DFT results

According to r²SCAN on HSE06 geometries, an As substitutional on N neighboring a Li substitutional on Ga (As_N–Li_Ga) in GaN (charge +1, spin 1/2, about C1 symmetry, nucleus: Ga with 4 N at 1.91 to 2.26 Å and 1 Li at 2.51 Å, 4.02 Å from the atom with the most spin) (remark: a lower, rearranged state exists; the isotropic part lacks core polarization; in a test radical the isotropic part was over 25% off the all-electron value) has an isotropic ⁶⁹Ga hyperfine coupling a of 21.8 MHz and an axial ⁶⁹Ga hyperfine coupling b (A∥ = a + 2b) of 2.58 MHz.